Computed values

Compound, Space group, Theory, Remark, Result
"LiCoO2 (0001)/trigonal SiO2 (01-11) interface, lattice match 2", -, r²SCAN+rVV10, -, ideal work of separation 0.374 J/m²; minimum interfacial distance 1.82 Å; interface dipole potential -3.19 eV
Ag (111) coating on TiN (001), -, r²SCAN+rVV10, -, ideal work of separation 1.40 J/m²; adhesion energy W_ad (capped at twice the metal's surface energy) 1.40 J/m²; contact angle (CA) 82.6 deg; interface distance d_int 2.75 Å
"InGaP2 (112) [zincblende (110)] on BaSnO3 (110), lattice match 3", -, r²SCAN+rVV10 with HSE06 band edges, -, VBO (InGaP2 − BaSnO3) 2.93 eV; CBO (InGaP2 − BaSnO3) 2.12 eV
orthorhombic SrCa2O3 (strontium calcium oxide), "Immm, No. 71", DFT (r2SCAN), -, cell volume per atom 14.9 Å³ per atom
"InGaAs2 (112) [zincblende (110)] on monoclinic Al2O3 (100), lattice match 2", -, r²SCAN+rVV10 with HSE06 band edges, -, VBO (InGaAs2 − Al2O3) 2.50 eV; CBO (InGaAs2 − Al2O3) -3.58 eV
Ti (0001)/AlInAs2 (100) [zincblende (110)] interface, -, r²SCAN+rVV10, this method failed a lab check: work of separation, ideal work of separation 2.63 J/m²
Fm-3m NaH(100) on I-42d CuGaSe2(101), -, r²SCAN+rVV10, -, ideal work of separation 0.612 J/m²; minimum interfacial distance 1.56 Å; interface dipole potential -1.65 eV
"Ge/SiGe (Ge fraction 0.65625) heterostructure, coherently strained to (001)-oriented Si0.34375Ge0.65625", -, HSE06+SOC, -, CBO (Si0.34375Ge0.65625 − Ge) -0.112 eV; VBO (Ge − Si0.34375Ge0.65625) 0.351 eV; calculated energy gap of Ge 0.697 eV; calculated energy gap of Si0.34375Ge0.65625 0.937 eV
Os (0001) coating on MgO (001), -, r²SCAN+rVV10, -, interface distance d_int 3.01 Å
I-42d AgGaSe2(110) on Fd-3m Si(111), -, r²SCAN+rVV10 with HSE06 band edges, -, VBO (AgGaSe2 − Si) -0.541 eV; CBO (AgGaSe2 − Si) -0.268 eV
Al (111)/Ba4Ta2O9 (0001) interface, -, r²SCAN+rVV10, -, minimum interfacial distance 3.55 Å; interface dipole potential 0.631 eV
2D heterostructure WS2/BiOI, -, HSE06 with r²SCAN's spin-orbit shift, -, calculated energy gap of BiOI 2.01 eV; calculated energy gap of WS2 2.04 eV